DFT results

- 1T-vanadium disulfide: GGA-PBE magnetic moment per atom 0.00 μB per atom
- tin disulfide [P4_2/nmc]: HSE06+D3 magnetic moment per atom 0.00 μB per atom
- sodium orthovanadate [P2_1/c]: r²SCAN magnetic moment per atom 0.00 μB per atom
- SrMg2H6 [P4/mmm]: r²SCAN magnetic moment per atom 0.00 μB per atom
- Be4P6N12Te [I-43m]: r²SCAN magnetic moment per atom 0.00 μB per atom
- CuNbF6 [R-3]: r²SCAN magnetic moment per atom 0.00 μB per atom
- KLiSiF6 [P4_2/mmc]: r²SCAN magnetic moment per atom 0.00 μB per atom
- half-Heusler LuPdBi: r2SCAN+rVV10 magnetic moment per atom 0.00 μB per atom